| Compound | Functional | Remark | 0 K thermochemical limit for the reaction [eV] |
|---|---|---|---|
| the gas-phase ion-pair formation e⁻ + SiF2ClBr → SiF2Br⁺ + Cl⁻ + e⁻ | r2SCAN-D4//ωB97X-D3(BJ) | not checked against measurements | 9.70 |
| gas-phase dissociative ionization e⁻ + CoCp(N2) → Co(N2)⁺ + Cp + 2 e⁻ | PBE0-D3(BJ)//ωB97X-D3(BJ) | not checked against measurements | 10.42 |
| gas-phase dissociative ionization e⁻ + TiEtCl2 → TiEtCl⁺ + Cl + 2 e⁻ | ωB97M-V//ωB97X-D3(BJ) | not checked against measurements | 11.58 |
| gas-phase dissociative ionization e⁻ + Mo(EtCp)H2 → MoH2 + EtCp⁺ + 2 e⁻ | PBE0-D3(BJ)//ωB97X-D3(BJ) | not checked against measurements; a ground state's spin is unsure | 11.17 |